{"compound": "freestanding (001)-oriented brookite (Pbca) TiO2 film 6 cation layers thick", "system": "Miller indices referred to a 9.2 × 5.4 × 5.1 Å cell, 2 HF adsorbed per 50 Å² surface cell on each side", "method": "r²SCAN+rVV10", "remark": "not checked against measurements", "surface stress σs parallel to the 5.44 Å side of the cell (+ tensile, − compressive) [N/m]": 0.28, "surface stress perpendicular to the 5.44 Å cell edge (tensile positive) [N/m]": -0.63, "absolute in-plane shear surface stress parallel to the 5.44 Å cell edge [N/m]": 0.02}